When WMoO4 (Cmmm) (-1.5% uniaxial strain along [001]) is calculated with TPSS, the density of states N(E) averaged over approximately E_F ± 0.2 eV is 0.269 states/eV per atom.
When PtGe4S2Se3 (R3m) is calculated with HSE06, the density of states N(E) averaged over approximately E_F ± 0.2 eV is 0.281 states/eV per atom.